DFT results

At the harmonic transition-state theory on RPBE//rev-vdW-DF2 level, the reaction RuCp2* → Ru(cyclo[CCHCHCHCH])(Cp)* + H* on Ru(0001) precovered with 1.3 (Cp) per nm² (1.59 nm² of surface per periodic cell) (remark: any barrier to entering the layer is left out; may be too fast, as any rise to the separated fragments isn't counted) shows a log10 of the reaction probability per collision from the gas (300 °C, if the layer doesn't block it) of -11.7.

According to harmonic transition-state theory on rev-vdW-DF2, the reaction Mo(C6H6)2* → Mo(cyclo[CCHCHCHCHCH])(C6H6)* + H* on Mo(110) precovered with 1.1 C6H6 per nm² (1.75 nm² of surface per periodic cell) (remark: this method missed its lab check on clean surfaces' barriers; any barrier to entering the layer is left out; may be too fast, as any rise to the separated fragments isn't counted) has a log10 of the reaction probability per collision from the gas (300 °C, if the layer doesn't block it) of 0.0.